DFT results

Calculations on a surface Ta atom (bonded to 5 N and H; 0.7 Å below the adsorbate-free surface's top heavy atom) beside intact adsorbed Sn(NMe2)4 on structurally distorted (100)-oriented cubic TaN with a bare surface (coverage 0.65 per nm²) with r2SCAN ΔSCF on r2SCAN+rVV10 geometries (remark: its lab check passed, but had no case like this; the thin slab distorts; the surface is metastable, as it has a lower form; the slab is probably too thin, so it may be 0.4 eV off; its calibration, in a metal, may not carry over; at best metastable, as a reacted form is lower) yield a core-level Ta 4f7/2 binding energy (from the Fermi level, calibrated to one measured line) of 23.79 eV.

Calculations on a surface Ta atom (bonded to H and 10 Ta, and to C of the adsorbate; level with the adsorbate-free surface's top heavy atom; one of 2 alike) beside the adsorbed product of the step GaMe3 → GaMe2* + Me* on adsorbate-free Ta (110) facet (coverage 0.81 per nm²) with RPBE ΔSCF on r2SCAN+rVV10 geometries (remark: its lab check passed, but had no case like this; the product may have lower forms) yield a core-level Ta 4f7/2 binding energy (from the Fermi level, calibrated to one measured line) of 21.88 eV and a core-level Ta 4f7/2 binding-energy shift (relative to the substrate's own line) of 0.31 eV.